Relaxed structures from a DFT study of interstitial H near the interface of Al2O3 on Ge(001)

They can include metastable forms and reference structures, such as a clean host or a free molecule. Learned potentials proposed many of the starting structures, and made any amorphous part.

A periodic cell (Al52Ge96H5O90, charge -1), relaxed in r2SCAN:
243
Lattice="11.3521 0 0 0 11.3521 0 0.9681 0.4424 29.8057" pbc="T T T"
O 8.519 8.752 0.076
Ge 5.022 10.576 0.417
Ge 2.059 1.96 0.519
Ge 4.396 4.234 0.481
Ge 7.478 1.426 0.685
Ge 10.594 4.886 0.73
Ge 1.076 6.547 0.811
Ge 7.46 7.449 0.831
Ge 9.876 9.712 0.875
Ge 3.358 0.326 1.883
Ge 5.975 2.94 1.914
Ge 0.296 3.041 1.913
Ge 3.078 5.746 1.956
Ge 5.832 8.806 1.976
Ge 8.849 5.861 2.098
Ge 0.24 8.479 2.072
Ge 8.774 0.071 2.188
Ge 1.76 10.137 3.208
Ge 4.468 7.263 3.332
Ge 10.283 1.564 3.386
Ge 7.339 4.417 3.364
Ge 4.635 1.6 3.496
Ge 1.758 4.313 3.463
Ge 7.336 10.008 3.541
Ge 10.187 7.236 3.62
Ge 0.372 0.148 4.769
Ge 8.799 2.987 4.78
Ge 5.938 5.862 4.778
Ge 3.086 8.702 4.754
Ge 5.98 0.138 4.908
Ge 3.161 2.951 4.902
Ge 0.314 5.755 4.871
Ge 8.773 8.654 4.974
Ge 4.56 4.434 6.248
Ge 1.696 7.269 6.224
Ge 4.521 10.06 6.247
Ge 10.268 10.116 6.238
Ge 1.731 1.533 6.29
Ge 7.413 1.576 6.268
Ge 10.212 4.37 6.257
Ge 7.345 7.207 6.306
Ge 3.132 5.862 7.632
Ge 3.142 0.114 7.693
Ge 8.856 0.17 7.66
Ge 0.283 2.975 7.677
Ge 5.97 2.996 7.67
Ge 8.804 5.791 7.684
Ge 0.276 8.657 7.672
Ge 5.948 8.667 7.686
Ge 4.556 1.552 9.105
Ge 10.229 1.575 9.112
Ge 1.711 4.448 9.059
Ge 7.401 4.38 9.103
Ge 4.534 7.242 9.084
Ge 10.207 7.229 9.118
Ge 1.703 10.063 9.085
Ge 7.428 10.089 9.066
Ge 3.073 2.98 10.477
Ge 8.796 2.965 10.54
Ge 5.977 5.828 10.466
Ge 11.653 5.827 10.539
Ge 3.087 8.62 10.488
Ge 8.789 8.656 10.535
Ge 6.036 11.502 10.508
Ge 11.642 11.489 10.485
Ge 4.558 4.396 11.83
Ge 4.573 10.008 11.807
H 4.386 1.436 11.937
Ge 1.597 1.606 11.936
Ge 10.238 4.362 11.948
Ge 10.246 10.1 11.908
Ge 7.422 1.57 12.023
Ge 7.342 7.216 11.955
Ge 1.679 7.292 11.995
Ge 3.526 0.515 12.952
Ge 5.976 3.1 13.349
Ge 3.168 5.785 13.25
Ge 8.848 5.82 13.323
Ge 5.854 8.633 13.326
Ge 11.698 8.847 13.419
Ge 8.942 11.513 13.404
Ge 11.499 2.875 13.475
Ge 1.783 4.315 14.626
Ge 7.343 10.091 14.593
Ge 10.219 7.35 14.663
Ge 4.705 1.566 14.794
Ge 7.507 4.357 14.792
Ge 4.44 7.197 14.791
Ge 1.909 10.283 14.814
Ge 10.147 1.553 15.169
Ge 11.737 5.877 15.827
Ge 6.485 0.504 15.996
Ge 6.266 6.063 15.981
Ge 8.563 8.586 16.018
Ge 3.079 2.796 16.105
Ge 2.715 8.39 16.155
Ge 8.004 2.465 16.349
Ge 0.637 0.332 16.537
O 7.456 7.259 16.675
O 1.446 7.03 16.853
H 10.986 5.146 16.957
O 1.753 1.911 17.089
O 6.376 3.135 17.377
O 9.09 9.505 17.383
H 6 11.507 17.39
O 3.554 9.085 17.497
O 3.567 3.556 17.648
O 5.784 5.844 17.718
O 8.713 2.325 18.061
O 11.708 10.99 18.104
O 6.466 9.155 18.209
Al 5.247 4.217 18.381
Al 6.597 7.344 18.532
Al 1.834 3.124 18.567
Al 0.975 6.744 18.597
Al 4.77 9.162 18.691
O 1.663 5.07 18.83
Al 7.045 2.408 18.96
O 11.409 3.039 18.995
Al 8.338 9.364 18.986
O 5.766 1.282 19.238
O 1.261 8.299 19.235
O 10.735 6.191 19.34
O 8.13 7.568 19.393
Al 11.693 9.763 19.385
Al 9.866 2.206 19.53
O 5.059 7.665 19.581
O 6.618 3.946 19.74
O 4.363 4.76 19.823
O 10.053 9.153 19.841
O 4.448 10.384 19.931
Al 11.2 4.563 20.034
O 7.697 10.644 20.053
O 2.489 2.991 20.226
Al 6.014 11.284 20.217
O 8.102 1.871 20.337
Al 2.704 4.905 20.333
Al 9.774 7.423 20.325
O 10.256 0.683 20.561
O 9.761 3.728 20.683
O 1.352 10.684 20.706
Al 5.616 4.413 21.129
O 2.955 6.551 21.093
Al 3.089 10.462 21.088
O 1.053 4.947 21.299
Al 4.519 7.478 21.262
Al 8.543 11.657 21.342
Al 8.387 3.113 21.587
Al 11.613 0.428 21.653
O 5.644 6.109 21.708
O 11.161 7.368 21.727
O 8.767 6.962 21.82
Al 2.717 2.376 21.872
Al 1.391 6.6 21.926
O 3.438 0.638 22.025
O 3.506 8.975 22.006
O 6.251 11.504 21.999
O 4.564 3.285 22.064
O 6.238 8.499 22.119
O 0.959 1.883 22.329
O 7.257 4.201 22.349
Al 7.065 6.964 22.284
O 8.795 1.666 22.57
O 8.494 10.331 22.679
Al 4.897 0.588 23.067
Al 10.03 7.092 23.056
Al 6.753 9.863 23.107
O 11.259 10.88 23.16
O 2.571 3.238 23.5
O 1.713 6.698 23.592
Al 4.293 3.45 23.81
Al 3.846 9.053 23.759
O 5.102 10.366 23.878
Al 0.891 2.681 24.049
O 7.387 6.428 23.958
Al 9.746 10.24 23.974
Al 7.108 4.571 24.104
O 10.375 5.775 24.235
O 9.993 8.444 24.182
O 4.824 1.819 24.318
Al 8.855 1.824 24.279
O 10.286 2.88 24.435
O 4.431 7.588 24.393
O 5.301 4.76 24.53
O 7.366 2.747 24.589
O 2.578 10.005 24.639
Al 1.038 10.902 24.559
Al 12.124 5.913 24.724
O 7.137 9.111 24.84
O 9.018 11.561 25.002
O 1.311 1.222 25.057
O 0.868 4.227 25.183
Al 9.93 4.389 25.395
Al 4.902 6.33 25.438
Al 7.643 7.459 25.374
O 11.211 10.055 25.59
O 8.152 4.702 25.681
Al 10.716 8.245 25.944
Al 5.168 1.462 26.059
O 12.014 6.966 26.145
O 6.572 11.723 26.189
Al 7.297 3.232 26.343
Al 6.417 9.965 26.273
O 9.043 7.628 26.417
Al 3.239 10.132 26.362
O 3.718 0.566 26.458
O 6.34 6.873 26.471
O 2.761 3.082 26.657
O 3.77 5.867 26.718
Al 8.388 11.67 26.744
Al 2.119 1.427 26.762
O 5.645 2.974 26.828
O 8.498 2.138 26.944
Al 0.909 3.826 26.96
O 2.752 8.494 26.962
O 4.874 9.587 26.957
O 10.447 4.043 27.052
O 1.691 10.958 27.229
Al 2.143 6.82 27.27
O 7.911 9.951 27.33
Al 11.262 10.561 27.441
O 11.934 2.155 27.494
Al 3.468 4.334 27.61
O 9.981 11.732 27.582
O 10.713 8.893 27.662
Al 10.137 2.265 27.775
O 1.776 5.075 27.865
Al 8.981 8.658 27.953
Al 6.398 6.815 28.278
Al 3.882 8.603 28.43
O 6.242 5.178 28.871
O 8.002 7.449 28.902
H 5.549 10.532 28.869
O 2.61 1.352 28.987
O 2.552 7.314 28.971
Al 2.135 11.031 28.998
O 5.251 7.782 29.067
H 10.981 5.061 29.161
O 11.77 10.789 29.305
O 9.622 2.594 29.443
O 3.956 3.768 29.361
O 3.299 9.91 29.451
O 7.325 0.747 29.657

A periodic cell (Al52Ge96H5O90, charge -1), relaxed in r2SCAN:
243
Lattice="11.3521 0 0 0 11.3521 0 0.9681 0.4424 29.8057" pbc="T T T"
O 8.517 8.748 0.071
Ge 5.02 10.576 0.415
Ge 2.057 1.958 0.519
Ge 4.394 4.233 0.479
Ge 7.473 1.424 0.676
Ge 10.589 4.883 0.729
Ge 1.071 6.542 0.808
Ge 7.457 7.446 0.829
Ge 9.873 9.709 0.873
Ge 3.355 0.322 1.887
Ge 5.973 2.936 1.91
Ge 0.291 3.036 1.913
Ge 3.072 5.741 1.954
Ge 5.828 8.805 1.973
Ge 8.845 5.856 2.1
Ge 0.235 8.472 2.071
Ge 8.767 0.069 2.181
Ge 1.752 10.125 3.212
Ge 4.462 7.261 3.327
Ge 10.275 1.559 3.382
Ge 7.335 4.409 3.365
Ge 4.636 1.599 3.497
Ge 1.755 4.306 3.463
Ge 7.333 10.005 3.539
Ge 10.184 7.231 3.624
Ge 0.357 0.137 4.763
Ge 8.797 2.98 4.784
Ge 5.928 5.858 4.768
Ge 3.077 8.686 4.76
Ge 5.983 0.137 4.909
Ge 3.157 2.944 4.903
Ge 0.31 5.745 4.874
Ge 8.765 8.648 4.974
Ge 4.556 4.434 6.247
Ge 1.693 7.246 6.24
Ge 4.514 10.058 6.237
Ge 10.252 10.11 6.245
Ge 1.716 1.521 6.276
Ge 7.416 1.57 6.279
Ge 10.211 4.362 6.265
Ge 7.337 7.191 6.299
Ge 8.86 0.169 7.689
Ge 0.266 2.941 7.679
Ge 5.983 3.018 7.665
Ge 3.125 5.832 7.663
Ge 8.788 5.774 7.687
Ge 0.267 8.647 7.669
Ge 5.93 8.649 7.665
Ge 3.123 11.457 7.677
Ge 4.547 1.561 9.054
Ge 7.437 4.341 9.136
Ge 1.692 4.391 9.083
Ge 4.53 7.242 9.09
Ge 10.197 7.217 9.11
Ge 1.7 10.05 9.08
Ge 7.389 10.072 9.052
Ge 10.209 1.592 9.159
Ge 5.998 5.827 10.439
Ge 3.094 2.939 10.501
Ge 11.619 5.785 10.541
Ge 3.081 8.623 10.498
Ge 8.778 8.657 10.525
Ge 5.97 11.496 10.453
Ge 11.674 11.501 10.48
Ge 8.671 2.822 10.645
Ge 4.546 4.43 11.802
Ge 4.502 10.072 11.836
Ge 10.198 4.296 11.91
Ge 7.348 7.21 11.948
Ge 10.25 10.114 11.877
Ge 1.681 1.525 11.999
Ge 1.672 7.253 11.963
Ge 7.166 1.308 12.274
H 6.206 0.346 13.215
Ge 3.163 5.791 13.242
Ge 5.89 3.123 13.335
Ge 8.839 5.776 13.307
Ge 5.88 8.684 13.287
Ge 11.63 8.762 13.34
Ge 11.552 2.885 13.445
Ge 3.151 11.438 13.373
Ge 9.02 11.48 13.461
Ge 1.816 4.309 14.64
Ge 7.374 10.08 14.612
Ge 4.665 1.495 14.714
Ge 4.488 7.213 14.734
Ge 10.197 7.302 14.679
Ge 7.455 4.343 14.778
Ge 1.649 10.162 14.902
Ge 10.158 1.618 15.151
Ge 11.776 5.881 15.812
Ge 6.464 0.497 15.977
Ge 6.266 6.064 15.992
Ge 8.563 8.562 16.036
Ge 3.117 2.776 16.104
Ge 2.788 8.365 16.136
Ge 7.96 2.471 16.348
Ge 0.584 0.439 16.57
O 7.475 7.226 16.712
O 1.498 7.066 16.819
H 11.053 5.198 16.989
O 1.773 1.907 17.106
O 6.374 3.14 17.376
O 9.117 9.48 17.394
H 5.973 11.534 17.38
O 3.583 9.123 17.465
O 3.575 3.554 17.651
O 5.758 5.852 17.72
O 8.709 2.331 18.052
O 11.713 10.997 18.091
O 6.481 9.157 18.202
Al 5.243 4.222 18.386
Al 6.605 7.344 18.536
Al 1.847 3.144 18.563
Al 0.987 6.76 18.572
Al 4.786 9.176 18.681
O 1.68 5.091 18.816
Al 7.049 2.419 18.965
O 11.414 3.059 18.98
Al 8.344 9.368 18.988
O 5.766 1.3 19.247
O 1.268 8.319 19.202
O 10.748 6.21 19.33
O 8.133 7.576 19.407
Al 11.695 9.774 19.38
Al 9.868 2.222 19.523
O 5.059 7.679 19.574
O 6.619 3.961 19.732
O 4.365 4.769 19.829
O 10.06 9.165 19.849
O 4.455 10.395 19.922
Al 11.204 4.581 20.024
O 7.703 10.659 20.045
O 2.489 3.008 20.225
Al 6.019 11.298 20.216
O 8.11 1.886 20.337
Al 2.707 4.923 20.331
Al 9.783 7.434 20.326
O 10.264 0.697 20.551
O 9.768 3.742 20.676
O 1.358 10.694 20.698
Al 5.623 4.422 21.129
O 2.959 6.568 21.09
Al 3.096 10.473 21.082
O 1.057 4.963 21.288
Al 4.527 7.492 21.26
Al 8.549 11.667 21.34
Al 11.618 0.438 21.649
Al 8.402 3.122 21.591
O 5.652 6.12 21.701
O 11.169 7.38 21.724
O 8.777 6.965 21.82
Al 2.723 2.387 21.868
Al 1.396 6.612 21.924
O 3.446 0.649 22.018
O 3.513 8.988 22.001
O 6.26 11.515 21.996
O 4.573 3.29 22.063
O 6.246 8.508 22.112
O 0.965 1.891 22.325
O 7.264 4.21 22.343
Al 7.073 6.973 22.279
O 8.809 1.673 22.568
O 8.5 10.338 22.673
Al 4.903 0.597 23.064
Al 10.039 7.098 23.055
Al 6.76 9.869 23.105
O 11.266 10.887 23.155
O 2.577 3.247 23.495
O 1.717 6.702 23.59
Al 4.298 3.455 23.809
Al 3.85 9.062 23.757
O 5.107 10.373 23.871
Al 0.898 2.687 24.048
O 7.391 6.435 23.953
Al 9.753 10.246 23.971
Al 7.112 4.58 24.099
O 10.381 5.779 24.231
O 9.998 8.451 24.178
O 4.826 1.824 24.317
Al 8.86 1.83 24.28
O 10.291 2.887 24.431
O 4.435 7.594 24.385
O 5.305 4.767 24.526
O 7.369 2.754 24.579
O 2.582 10.011 24.636
Al 1.042 10.909 24.558
Al 12.129 5.917 24.723
O 7.14 9.116 24.835
O 9.021 11.565 24.997
O 1.316 1.228 25.055
O 0.874 4.232 25.181
Al 9.932 4.395 25.392
Al 4.902 6.337 25.435
Al 7.645 7.464 25.371
O 11.213 10.062 25.585
O 8.155 4.708 25.676
Al 10.717 8.251 25.941
Al 5.17 1.465 26.058
O 12.015 6.971 26.142
O 6.575 11.726 26.185
Al 7.3 3.236 26.335
Al 6.419 9.967 26.271
O 9.046 7.631 26.412
Al 3.24 10.136 26.362
O 3.72 0.569 26.458
O 6.341 6.878 26.467
O 2.764 3.087 26.657
O 3.769 5.87 26.713
Al 8.39 11.672 26.74
Al 2.123 1.431 26.765
O 5.651 2.976 26.823
O 8.504 2.142 26.928
O 4.875 9.589 26.95
Al 0.911 3.83 26.958
O 10.45 4.048 27.048
O 2.753 8.498 26.959
O 1.691 10.962 27.226
Al 2.142 6.824 27.269
O 7.914 9.952 27.326
Al 11.263 10.565 27.44
O 11.935 2.159 27.491
Al 3.467 4.34 27.611
O 9.982 11.736 27.579
O 10.714 8.898 27.658
Al 10.138 2.269 27.77
O 1.775 5.079 27.863
Al 8.982 8.658 27.953
Al 6.397 6.815 28.275
Al 3.88 8.604 28.43
O 6.235 5.179 28.865
O 8.002 7.446 28.898
H 5.544 10.531 28.868
O 2.61 1.353 28.983
O 2.551 7.315 28.969
Al 2.133 11.032 28.997
O 5.251 7.784 29.062
H 10.975 5.057 29.161
O 11.769 10.788 29.304
O 9.615 2.596 29.434
O 3.954 3.768 29.359
O 3.298 9.912 29.448
O 7.32 0.746 29.645

A periodic cell (Al52Ge96H5O90, charge -1), relaxed in r2SCAN:
243
Lattice="11.3521 0 0 0 11.3521 0 0.9681 0.4424 29.8057" pbc="T T T"
O 8.525 8.742 0.071
Ge 5.029 10.571 0.417
Ge 2.064 1.955 0.517
Ge 4.401 4.228 0.478
Ge 7.478 1.419 0.681
Ge 10.598 4.881 0.734
Ge 1.079 6.542 0.813
Ge 7.464 7.441 0.832
Ge 9.88 9.704 0.876
Ge 3.36 0.316 1.883
Ge 5.981 2.933 1.911
Ge 0.3 3.032 1.912
Ge 3.082 5.738 1.953
Ge 5.839 8.803 1.977
Ge 8.851 5.851 2.105
Ge 0.244 8.471 2.076
Ge 8.772 0.062 2.183
Ge 1.763 10.125 3.218
Ge 4.473 7.255 3.326
Ge 10.285 1.552 3.378
Ge 7.341 4.404 3.369
Ge 4.641 1.592 3.495
Ge 1.762 4.305 3.462
Ge 7.342 9.999 3.547
Ge 10.189 7.231 3.626
Ge 0.357 0.13 4.767
Ge 8.805 2.968 4.78
Ge 5.944 5.862 4.773
Ge 3.093 8.682 4.76
Ge 5.985 0.13 4.912
Ge 3.166 2.943 4.9
Ge 0.318 5.746 4.874
Ge 8.778 8.645 4.984
Ge 4.565 4.435 6.239
Ge 1.707 7.245 6.238
Ge 4.542 10.027 6.246
Ge 1.725 1.517 6.27
Ge 7.444 1.544 6.277
Ge 10.219 4.354 6.256
Ge 7.34 7.203 6.314
Ge 10.253 10.115 6.261
Ge 5.994 2.997 7.631
Ge 0.286 2.952 7.674
Ge 3.133 5.831 7.663
Ge 8.807 5.778 7.676
Ge 0.279 8.646 7.666
Ge 5.998 8.695 7.717
Ge 3.134 11.438 7.653
Ge 8.805 11.45 7.726
Ge 4.513 1.591 9.006
Ge 10.235 1.545 9.098
Ge 1.691 4.414 9.092
Ge 7.406 4.368 9.1
Ge 4.554 7.247 9.066
Ge 10.195 7.233 9.107
Ge 1.707 10.055 9.079
Ge 7.253 10.216 9.234
Ge 3.09 2.943 10.491
Ge 8.826 2.956 10.523
Ge 5.986 5.828 10.457
Ge 11.634 5.825 10.519
Ge 3.094 8.611 10.477
Ge 8.747 8.684 10.466
Ge 11.674 11.491 10.493
Ge 5.662 0.496 10.856
H 4.681 1.466 11.759
Ge 4.574 4.381 11.812
Ge 10.262 4.345 11.939
Ge 7.379 7.209 11.928
Ge 4.467 10.004 11.908
Ge 10.232 10.086 11.858
Ge 1.705 1.509 11.992
Ge 1.693 7.259 11.963
Ge 7.502 1.598 12.065
Ge 3.18 5.771 13.236
Ge 5.957 3.062 13.331
Ge 8.833 5.772 13.315
Ge 5.895 8.639 13.294
Ge 11.625 8.761 13.345
Ge 11.565 2.857 13.438
Ge 3.125 11.404 13.413
Ge 8.993 11.494 13.41
Ge 1.808 4.307 14.628
Ge 7.361 10.099 14.586
Ge 4.651 1.492 14.717
Ge 4.472 7.2 14.745
Ge 10.19 7.303 14.675
Ge 7.454 4.35 14.792
Ge 1.621 10.152 14.935
Ge 10.136 1.625 15.139
Ge 11.765 5.876 15.818
Ge 6.461 0.508 15.966
Ge 6.258 6.07 15.993
Ge 8.557 8.587 16.022
Ge 3.111 2.785 16.099
Ge 2.774 8.36 16.145
Ge 7.947 2.489 16.359
Ge 0.558 0.432 16.571
O 7.449 7.265 16.686
O 1.495 7.051 16.825
H 11.045 5.184 16.991
O 1.769 1.903 17.091
O 6.368 3.14 17.385
O 9.103 9.5 17.384
H 5.987 11.497 17.36
O 3.582 9.114 17.468
O 3.574 3.552 17.648
O 5.775 5.853 17.727
O 8.705 2.328 18.055
O 11.693 11.017 18.106
O 6.476 9.167 18.215
Al 5.245 4.224 18.391
Al 6.6 7.353 18.538
Al 1.844 3.136 18.563
Al 0.986 6.757 18.578
Al 4.779 9.177 18.689
O 1.676 5.084 18.817
Al 7.045 2.413 18.971
O 11.412 3.051 18.98
Al 8.343 9.372 18.986
O 5.769 1.286 19.237
O 1.262 8.323 19.193
O 10.747 6.206 19.33
O 8.135 7.575 19.394
Al 11.69 9.779 19.383
Al 9.866 2.216 19.526
O 5.056 7.678 19.576
O 6.614 3.955 19.738
O 4.363 4.769 19.829
O 10.057 9.163 19.842
O 4.45 10.394 19.929
Al 11.203 4.575 20.024
O 7.706 10.656 20.051
O 2.49 3.002 20.224
Al 6.02 11.29 20.218
O 8.109 1.884 20.341
Al 2.704 4.918 20.331
Al 9.78 7.432 20.324
O 10.262 0.694 20.558
O 9.767 3.738 20.675
O 1.356 10.692 20.701
Al 5.621 4.421 21.134
O 2.953 6.567 21.085
Al 3.093 10.471 21.089
O 1.056 4.957 21.288
Al 4.522 7.49 21.262
Al 8.547 11.665 21.347
Al 8.401 3.121 21.595
Al 11.617 0.437 21.653
O 5.648 6.12 21.703
O 11.166 7.376 21.721
O 8.774 6.965 21.816
Al 2.723 2.386 21.871
Al 1.393 6.607 21.925
O 3.445 0.647 22.022
O 3.51 8.984 22.004
O 6.261 11.515 21.997
O 4.57 3.29 22.064
O 6.247 8.508 22.112
O 0.965 1.891 22.326
O 7.262 4.209 22.344
Al 7.071 6.972 22.281
O 8.807 1.673 22.572
O 8.501 10.337 22.679
Al 4.904 0.595 23.065
Al 10.035 7.096 23.053
Al 6.761 9.866 23.11
O 11.267 10.886 23.158
O 2.576 3.246 23.497
O 1.718 6.699 23.589
Al 4.298 3.454 23.813
Al 3.85 9.06 23.76
O 5.108 10.371 23.871
O 7.394 6.434 23.953
Al 9.756 10.244 23.977
Al 0.898 2.686 24.051
Al 7.112 4.578 24.102
O 10.381 5.777 24.229
O 9.998 8.448 24.178
O 4.828 1.822 24.318
Al 8.86 1.829 24.285
O 10.291 2.886 24.433
O 4.437 7.59 24.382
O 5.305 4.766 24.526
O 7.37 2.755 24.582
O 2.583 10.009 24.638
Al 1.044 10.908 24.562
Al 12.129 5.916 24.723
O 7.14 9.114 24.837
O 9.021 11.564 25
O 1.318 1.228 25.057
O 0.873 4.231 25.182
Al 9.934 4.394 25.394
Al 4.903 6.335 25.437
Al 7.647 7.461 25.373
O 11.211 10.061 25.584
O 8.156 4.708 25.677
Al 10.718 8.249 25.942
Al 5.172 1.462 26.06
O 12.016 6.97 26.141
O 6.577 11.724 26.187
Al 7.302 3.236 26.338
Al 6.422 9.965 26.276
O 9.048 7.629 26.414
Al 3.242 10.135 26.365
O 3.722 0.568 26.459
O 6.343 6.875 26.467
O 2.765 3.087 26.657
O 3.77 5.869 26.713
Al 8.392 11.671 26.743
Al 2.125 1.431 26.77
O 5.652 2.975 26.823
O 8.507 2.141 26.928
O 4.877 9.586 26.948
Al 0.912 3.83 26.959
O 10.451 4.048 27.049
O 2.754 8.496 26.959
O 1.692 10.96 27.226
Al 2.143 6.823 27.271
O 7.918 9.95 27.327
Al 11.265 10.563 27.443
O 11.936 2.159 27.491
Al 3.469 4.339 27.612
O 9.984 11.735 27.581
O 10.717 8.896 27.657
Al 10.14 2.269 27.773
O 1.777 5.079 27.863
Al 8.986 8.656 27.956
Al 6.401 6.812 28.277
Al 3.883 8.601 28.43
O 6.242 5.175 28.863
O 8.005 7.444 28.899
H 5.556 10.519 28.872
O 2.611 1.353 28.979
O 2.552 7.316 28.97
Al 2.136 11.031 28.997
O 5.252 7.78 29.061
H 10.985 5.06 29.164
O 11.772 10.784 29.304
O 9.618 2.594 29.437
O 3.959 3.765 29.357
O 3.303 9.912 29.445
O 7.327 0.743 29.645
